| Compound | Space group | Case | Theory | Result |
|---|---|---|---|---|
| ZrTiN2 | P-6m2 | -1.5% biaxial strain in the (0001) plane | PET-MAD-S 1.6 (machine-learned potential) | wavenumber of the lowest-lying optical phonon at the Brillouin zone centre (negative if imaginary) 214.8 cm-1 |
| GaInSbAs | No. 25 | - | PET-MAD-S 1.6 (machine-learned potential) | bulk elastic modulus 51 GPa |